First-principles data

formula; symmetry; system; theory; result
Sc2HfIr2; P-3m1; neutral B interstitial, 45-atom cell; HSEsol; density of states within about 0.4 eV of the Fermi energy 0.491 states/eV per atom
Ti3Te; -; (111) slab, around 7 angstroms thick, outermost titanium swapped out for zirconium; WC; density of states within about 0.2 eV of the Fermi energy 1.050 states/eV per atom